Computed values

Ba2 C6 Mg1 N6 O6 [R-3] was studied in HSE06, where its formation energy from the elements equals -1.3 eV per atom.

Within r2SCAN, CsSnTlCl₆ (cesium tin thallium chloride) [P312] is found to have a formation energy from the elements of -1.3 eV per atom.

gray antimony (Sb) ((10-10) plane strained biaxially by +1.5%) was studied in PBEsol, where its calculated band gap equals 0.0 eV. In experiments on unstrained Sb (amorphous), the band gap is 0.1 eV.

ordered BaAl₀.₅In₁.₅Se₂Te₂ [Pm] was studied in PBEsol, where its static k value equals 12.

Cd1 Cu2 S1 Se3 Si1 [Cm] (-0.8% axial strain in the [100] direction) was studied in r2SCAN+rVV10, where its elastic strain energy equals 0.316 meV atom⁻¹ and its uniaxial tensile stress (negative in compression) equals -0.594 GPa.

Sr2PtP [Amm2] was studied in HSE06, where its mean density of states in a window of roughly ±0.2 eV centred on EF equals 0.512 states/eV per atom, its Fermi velocity averaged over the Fermi surface equals 3.528 10⁵ m/s, its G_Hill equals 25.83 GPa, its Young's modulus (Voigt–Reuss–Hill average) equals 66.49 GPa, its ν (Hill average) equals 0.287 and its longitudinal acoustic velocity (polycrystalline average) equals 3.712 km s⁻¹.

Within PBEsol, CaSnF₆ (calcium tin fluoride) [C2/m] is found to have a static k value of 5.

Within TM, C1 N2 Zr3 [P-62m] is found to have a calculated band gap of 0.0 eV.

Within PBEsol, rhombohedral GeTe is found to have a lowest zone-center optical phonon frequency (negative if imaginary) of 75.70 cm^-1.

Within r2SCAN, GaAl₂N₃ (gallium aluminum nitride) [I-4m2] (uniaxially strained by -4.5% along [001], zero transverse strain) is found to have an average nearest-neighbor distance ⟨dNN⟩ of 1.873 Å, a shortest Al nearest-neighbour distance of 1.862 Å and a longest Al bond length in the first coordination shell of 1.868 Å.

Ba₂IrH₅ (barium iridium hydride) [I4mm] was studied in PBEsol, where its G_Hill equals 18.37 GPa, its Young's modulus (Voigt–Reuss–Hill average) equals 47.60 GPa, its C11 equals 57.99 GPa, its C12 equals 30.83 GPa and its C13 equals 24.74 GPa.

ordered InP₀.₈Sb₀.₂ [I-4m2] ((001) plane strained biaxially by -2%) was studied in PET-OMAD-S (machine-learned potential), where its elastic strain energy equals 5.232 meV atom⁻¹ and its direction-averaged in-plane stress σip (positive for tension) equals -1.552 GPa.